Compound & Symmetry & Functional & Absorption of a small sphere in water (400 to 700 nm) [μm²/μm³] & Absorption of a small sphere in water (700 to 1350 nm) [μm²/μm³] \\
\hline
intermetallic Hf3Cu & #123 & r2SCAN meta-GGA & 17 & 4.4 \\
LiY2Te3 (lithium yttrium telluride) & #71 & r2SCAN+rVV10 & 4.8 & 16 \\
Zr2C (zirconium carbide) & #136 & r2SCAN meta-GGA & 15 & 8.9 \\
Ti2NbBi & P4/mmm & r2SCAN meta-GGA & 16 & 3.9 \\
intermetallic Au4In2Ga & #63 & r2SCAN meta-GGA & 15 & 2.7 \\
intermetallic VMo15 & #65 & r2SCAN meta-GGA & 9.1 & 4.2 \\
intermetallic TaIrPd & #63 & r2SCAN meta-GGA & 9.1 & 2.9 \\
BaPd2AgIn4 & R-3m & r2SCAN meta-GGA & 24 & 5.0 \\
intermetallic CaNiSn4 & #63 & r2SCAN meta-GGA & 13 & 3.8 \\
La4AgGeO & #63 & r2SCAN meta-GGA & 22 & 6.0 \\
Ga3Ge (gallium germanide) & #123 & r2SCAN meta-GGA & 2.8 & 0.65 \\
Cs3MnH6 (cesium manganese hydride) & #225 & r2SCAN meta-GGA & 2.8 & 6.7 \\
intermetallic Ti4FeIr5 & #123 & r2SCAN meta-GGA & 8.0 & 5.7 \\
intermetallic La2Pd17 & #166 & r2SCAN meta-GGA & 16 & 4.6 \\
intermetallic Sr2Au6ZnSn & #12 & r2SCAN meta-GGA & 25 & 4.1 \\
Na3Zn4F12 (sodium zinc fluoride) & #204 & r2SCAN meta-GGA & 3.8 & 5.9 \\
Ba2Mg4Sn3Ge (barium magnesium tin germanide) & #115 & r2SCAN meta-GGA & 11 & 9.4 \\
VCoB (vanadium cobalt boride) & #63 & r2SCAN meta-GGA & 11 & 5.1 \\
intermetallic TaMo5 & #12 & r2SCAN meta-GGA & 9.4 & 4.1 \\
intermetallic Mg8Ir2In & #12 & r2SCAN meta-GGA & 17 & 4.1 \\
Y2MnAlC & P4/mmm & r2SCAN meta-GGA & 16 & 5.7 \\
BaNiGa6 & P4/mmm & r2SCAN meta-GGA & 12 & 5.8 \\
intermetallic Au2Zn & #139 & r2SCAN meta-GGA & 26 & 0.97 \\
Pd8Ag2Bi & C2/m & r2SCAN meta-GGA & 18 & 4.3 \\